hexagonal Ti5Co [P6_3/mmc, no. 194] by DFT-PBEsol => compression modulus 132 GPa
orthorhombic Mg2NiGa3 [Cmcm, no. 63], (010) facet, 4.2 Å slab by vdW-DF2 (remark: doubtful: it includes the strain energy of another functional's geometry) => surface energy σ 0.69 J/m²
trigonal PtCu2 [P-3m1, no. 164], (11-20) facet, 5.3 Å slab by DFT (r2SCAN) => average nearest-neighbor distance ⟨d_NN⟩ 2.485 Å, geometric slab thickness excluding atomic radii 4.036 Å, closest atom–atom distance 2.409 Å
cubic TiNbV4 [F-43m, no. 216], neutral vanadium-on-niobium antisite defect, 24-atom supercell, referenced to the pure elements by hybrid DFT (HSE06) (remark: doubtful: it includes the strain energy of another functional's geometry) => formation energy 0.53 eV